DFT results

Within r²SCAN, Ge2SnTe4 (C2/m) is found to have a formation energy from the elements of -0.06 eV per atom.